When Tl2ZnMnBr6 [I4, tetragonal] is calculated with r2SCAN+U+rVV10, the E_form is -1.0 eV atom⁻¹.
We ran r²SCAN on TiPdPtZn [I-4m2, tetragonal] and found that its E_form is -0.8 eV atom⁻¹.
When NbIr5Al4 [P4/mmm, tetragonal] is calculated with r²SCAN, the E_form is -1.0 eV atom⁻¹.
When Sc3CuC4 [Immm, orthorhombic] is calculated with r²SCAN, the E_form is -0.4 eV atom⁻¹.
We ran r²SCAN on Ti3Sb [Pm-3m, cubic] and found that its E_form is -0.4 eV atom⁻¹.
When Y3Ir4P4 [Immm, orthorhombic] is calculated with r²SCAN, the E_form is -1.3 eV atom⁻¹.
When La5Zn4Ga [P4/mmm, tetragonal] is calculated with r²SCAN, the E_form is -0.4 eV atom⁻¹.
When BiNiCrO5 [P-1, triclinic] is calculated with r2SCAN+U, the E_form is -1.5 eV atom⁻¹.